Calculated properties

According to r2SCAN, Zr6Au3C4 (R-3m) has a density ρ of 9.45 g/cm^3, an E$_{coh}$ per atom of 6.61 eV atom⁻¹ and a DOS at the Fermi level of 0.37 per eV per atom.
At the r2SCAN level, monoclinic CsRbSc$_4$Hf$_4$N$_{10}$ (P2/m, #10) shows a density ρ of 7.74 g/cm^3, an energy relative to competing phases of 15 meV per atom and an E$_{coh}$ per atom of 6.32 eV atom⁻¹.